{"compound": "interstitial H in amorphous InGaZnO4 of low density (4.75 g/cm³)", "system": "charge -1, with H bonded to Ga at 1.68 Å, Zn at 1.83 Å, and 2.55 Å from the nearest O", "method": "r²SCAN", "remark": "a learned potential made the glass; this method's wavenumbers just missed their lab check", "ω_max of H (harmonic) [cm-1]": 1478, "q_Bader(H) [e]": -0.45}
{"compound": "amorphous indium zinc oxide (In:Zn = 1:1 in atomic ratio) with interstitial hydrogen", "system": "In–H–In bridge in charge state -1, bonds of 1.83 and 1.85 Å, min. H···O separation 2.37 Å", "method": "r²SCAN", "remark": "a learned potential made the glass; this method's wavenumbers just missed their lab check", "ω_max of H (harmonic) [cm-1]": 1762, "q_Bader(H) [e]": -0.43}